Calculated properties

formula, space group, method, result, experiment
rock-salt SnS, Fm3̄m, r2SCAN+rVV10, calculated density 5.15 g/cm^3; crystal binding energy relative to isolated atoms 3.67 eV atom⁻¹; DOS at EF 0.013 per eV per atom, "SnS (Pnma): cohesive energy = 682 kJ/mol (heats of formation); SnS (orthorhombic, Pnma): density = 5.22 g/cm³ (298 K)"
BaSrSiO₄(0 0 1) surface, Pnma, DFT-r2SCAN, IP 4.47 eV, -